Al$_{4}$GeHfO$_{10}$ [Amm2, orthorhombic], external pressure of 10 GPa; HSE06 hybrid DFT; lowest optical-branch frequency at the BZ center (negative for an imaginary mode): 127.9 cm⁻¹
HfW$_{2}$TiO$_{8}$ [Imm2, orthorhombic], in the unit cell of HfZr$_{2}$TiO$_{8}$; DFT-LDA; net magnetization: 0.0 μB/atom
Pt$_{2}$AlGa [P4/mmm, tetragonal]; PET-OMat-S (machine-learned potential); mean atomic volume: 15 A^3/atom
MgTiPdIn [P4mm, tetragonal]; r2SCAN meta-GGA; average DOS within approximately ±0.2 eV of the Fermi level: 0.708 states/eV per atom; direction-averaged ω$_{p}$: 4.058 eV; free-carrier plasma energy in the ab plane: 3.732 eV; bare c-axis plasma frequency ω$_{p}$,c: 4.641 eV; product of resistivity and electron mean free path, averaged over directions: 13.95 10⁻¹⁶ Ω m²; in-plane ρ$_{0}$ × λ (⊥ c): 16.96 10⁻¹⁶ Ω m²